an isolated pair of neutral Ne and Tc atoms, lowest electronic state found, spin-unrestricted by scalar-relativistic r2SCAN -> ⟨S²⟩(R = 0.2 Å) 3.75, ⟨S²⟩(R = 0.25 Å) 3.75, ⟨S²⟩(R = 0.3 Å) 3.75, ⟨S²⟩(R = 0.35 Å) 3.75, ⟨S²⟩(R = 0.4 Å) 3.76, ⟨S²⟩(R = 0.45 Å) 3.76
free pair of neutral helium and rubidium atoms, lowest electronic state found, unrestricted calculation by scalar-relativistic r2SCAN -> ⟨S²⟩(R = 1.3 Å) 0.75, ⟨S²⟩(R = 1.4 Å) 0.75, ⟨S²⟩(R = 1.5 Å) 0.75, ⟨S²⟩(R = 1.6 Å) 0.75, ⟨S²⟩(R = 1.8 Å) 0.75, ⟨S²⟩(R = 2 Å) 0.75
free pair of neutral iron and cobalt atoms, lowest electronic state found, unrestricted calculation by scalar-relativistic r2SCAN -> ⟨S²⟩(R = 2 Å) 15.9
neutral Be atom interacting with a second neutral Be atom in vacuum, lowest electronic state found, unrestricted calculation by scalar-relativistic r2SCAN -> ⟨S²⟩(R = 2 Å) 0.74, ⟨S²⟩(R = 2.2 Å) 0.68
an isolated pair of neutral Mg and Rb atoms, lowest electronic state found, spin-unrestricted by scalar-relativistic r2SCAN -> ⟨S²⟩(R = 0.2 Å) 0.75, ⟨S²⟩(R = 0.25 Å) 0.75, ⟨S²⟩(R = 0.3 Å) 0.75, ⟨S²⟩(R = 0.35 Å) 0.75, ⟨S²⟩(R = 0.4 Å) 0.75, ⟨S²⟩(R = 0.45 Å) 0.75
an isolated pair of neutral Kr and Ta atoms, lowest electronic state found, spin-unrestricted by scalar-relativistic r2SCAN -> ⟨S²⟩(R = 2.4 Å) 8.76, ⟨S²⟩(R = 2.6 Å) 3.79, ⟨S²⟩(R = 2.8 Å) 3.79, ⟨S²⟩(R = 3 Å) 3.80, ⟨S²⟩(R = 3.25 Å) 3.80, ⟨S²⟩(R = 3.5 Å) 3.79
free pair of neutral argon and zinc atoms, lowest electronic state found, unrestricted calculation by scalar-relativistic r2SCAN -> ⟨S²⟩(R = 0.5 Å) 2.01, ⟨S²⟩(R = 0.6 Å) 2.00, ⟨S²⟩(R = 0.7 Å) 0.00, ⟨S²⟩(R = 0.8 Å) 0.00, ⟨S²⟩(R = 0.9 Å) 0.00, ⟨S²⟩(R = 1 Å) 0.00
free pair of neutral nitrogen and xenon atoms, lowest electronic state found, unrestricted calculation by scalar-relativistic r2SCAN -> ⟨S²⟩(R = 3 Å) 3.76, ⟨S²⟩(R = 3.25 Å) 3.75
free pair of neutral yttrium and indium atoms, lowest electronic state found, unrestricted calculation by scalar-relativistic r2SCAN -> ⟨S²⟩(R = 1.3 Å) 2.01, ⟨S²⟩(R = 1.4 Å) 2.01, ⟨S²⟩(R = 1.5 Å) 0.00, ⟨S²⟩(R = 1.6 Å) 0.00, ⟨S²⟩(R = 1.8 Å) 2.01, ⟨S²⟩(R = 2 Å) 2.02
an isolated pair of neutral Tc and Sb atoms, lowest electronic state found, spin-unrestricted by scalar-relativistic r2SCAN -> ⟨S²⟩(R = 2.4 Å) 6.48
an isolated pair of neutral Kr and Cs atoms, lowest electronic state found, spin-unrestricted by scalar-relativistic r2SCAN -> ⟨S²⟩(R = 1.3 Å) 3.76, ⟨S²⟩(R = 1.4 Å) 0.82, ⟨S²⟩(R = 1.5 Å) 1.05, ⟨S²⟩(R = 1.6 Å) 0.75, ⟨S²⟩(R = 1.8 Å) 0.75, ⟨S²⟩(R = 2 Å) 0.75
free pair of neutral gallium and palladium atoms, lowest electronic state found, unrestricted calculation by scalar-relativistic r2SCAN -> ⟨S²⟩(R = 1.3 Å) 0.76, ⟨S²⟩(R = 1.4 Å) 0.76, ⟨S²⟩(R = 1.5 Å) 0.76, ⟨S²⟩(R = 1.6 Å) 0.76, ⟨S²⟩(R = 1.8 Å) 0.76, ⟨S²⟩(R = 2 Å) 0.76
free pair of neutral aluminum and gold atoms, lowest electronic state found, unrestricted calculation by scalar-relativistic r2SCAN -> ⟨S²⟩(R = 0.25 Å) 2.02, ⟨S²⟩(R = 0.3 Å) 2.01, ⟨S²⟩(R = 0.35 Å) 2.01, ⟨S²⟩(R = 0.4 Å) 2.01, ⟨S²⟩(R = 0.45 Å) 2.01, ⟨S²⟩(R = 0.5 Å) 2.01
free pair of neutral aluminum and ruthenium atoms, lowest electronic state found, unrestricted calculation by scalar-relativistic r2SCAN -> ⟨S²⟩(R = 0.5 Å) 0.76, ⟨S²⟩(R = 0.6 Å) 0.87, ⟨S²⟩(R = 0.7 Å) 1.13, ⟨S²⟩(R = 0.8 Å) 0.76, ⟨S²⟩(R = 0.9 Å) 0.77, ⟨S²⟩(R = 1 Å) 0.76
free pair of neutral arsenic and xenon atoms, lowest electronic state found, unrestricted calculation by scalar-relativistic r2SCAN -> ⟨S²⟩(R = 1.3 Å) 0.76, ⟨S²⟩(R = 1.4 Å) 0.76, ⟨S²⟩(R = 1.5 Å) 0.76, ⟨S²⟩(R = 1.6 Å) 0.76, ⟨S²⟩(R = 1.8 Å) 0.76, ⟨S²⟩(R = 2 Å) 0.76
neutral Ge atom interacting with a second neutral Ge atom in vacuum, lowest electronic state found, unrestricted calculation by scalar-relativistic r2SCAN -> ⟨S²⟩(R = 0.6 Å) 0.00, ⟨S²⟩(R = 0.7 Å) 2.00, ⟨S²⟩(R = 0.8 Å) 0.00, ⟨S²⟩(R = 0.9 Å) 0.00, ⟨S²⟩(R = 1 Å) 0.00, ⟨S²⟩(R = 1.1 Å) 0.00
free pair of neutral neon and chromium atoms, lowest electronic state found, unrestricted calculation by scalar-relativistic r2SCAN -> ⟨S²⟩(R = 0.9 Å) 0.00, ⟨S²⟩(R = 1 Å) 6.04, ⟨S²⟩(R = 1.1 Å) 6.05, ⟨S²⟩(R = 1.2 Å) 6.05, ⟨S²⟩(R = 1.3 Å) 6.07, ⟨S²⟩(R = 1.4 Å) 6.12
free pair of neutral hydrogen and boron atoms, lowest electronic state found, unrestricted calculation by scalar-relativistic r2SCAN -> ⟨S²⟩(R = 0.05 Å) 2.01, ⟨S²⟩(R = 0.07 Å) 2.01, ⟨S²⟩(R = 0.1 Å) 2.01, ⟨S²⟩(R = 0.125 Å) 2.01, ⟨S²⟩(R = 0.15 Å) 2.01, ⟨S²⟩(R = 0.2 Å) 2.01
an isolated pair of neutral Rb atoms, lowest electronic state found, spin-unrestricted by scalar-relativistic r2SCAN -> ⟨S²⟩(R = 1.3 Å) 6.00, ⟨S²⟩(R = 1.4 Å) 0.00, ⟨S²⟩(R = 1.5 Å) 0.00, ⟨S²⟩(R = 1.6 Å) 0.00, ⟨S²⟩(R = 1.8 Å) 0.00, ⟨S²⟩(R = 2 Å) 0.00
free pair of neutral carbon and krypton atoms, lowest electronic state found, unrestricted calculation by scalar-relativistic r2SCAN -> ⟨S²⟩(R = 1.5 Å) 2.02, ⟨S²⟩(R = 1.6 Å) 2.02, ⟨S²⟩(R = 1.8 Å) 2.01, ⟨S²⟩(R = 2 Å) 2.01, ⟨S²⟩(R = 2.2 Å) 2.01, ⟨S²⟩(R = 2.4 Å) 2.01
free pair of neutral hydrogen and strontium atoms, lowest electronic state found, unrestricted calculation by scalar-relativistic r2SCAN -> ⟨S²⟩(R = 0.6 Å) 0.76, ⟨S²⟩(R = 0.7 Å) 0.76, ⟨S²⟩(R = 0.8 Å) 0.76, ⟨S²⟩(R = 0.9 Å) 0.76, ⟨S²⟩(R = 1 Å) 0.75, ⟨S²⟩(R = 1.1 Å) 0.75
free pair of neutral niobium and osmium atoms, lowest electronic state found, unrestricted calculation by scalar-relativistic r2SCAN -> ⟨S²⟩(R = 0.8 Å) 3.75, ⟨S²⟩(R = 0.9 Å) 0.82, ⟨S²⟩(R = 1 Å) 0.78, ⟨S²⟩(R = 1.1 Å) 0.78, ⟨S²⟩(R = 1.2 Å) 0.75, ⟨S²⟩(R = 1.3 Å) 0.75
an isolated pair of neutral Y and Hg atoms, lowest electronic state found, spin-unrestricted by scalar-relativistic r2SCAN -> ⟨S²⟩(R = 2.4 Å) 3.76, ⟨S²⟩(R = 2.6 Å) 1.33, ⟨S²⟩(R = 2.8 Å) 1.31, ⟨S²⟩(R = 3 Å) 1.28
free pair of neutral sulfur and rhenium atoms, lowest electronic state found, unrestricted calculation by scalar-relativistic r2SCAN -> ⟨S²⟩(R = 0.6 Å) 3.75, ⟨S²⟩(R = 0.7 Å) 3.76, ⟨S²⟩(R = 0.8 Å) 3.76, ⟨S²⟩(R = 0.9 Å) 0.76, ⟨S²⟩(R = 1 Å) 0.77, ⟨S²⟩(R = 1.1 Å) 0.75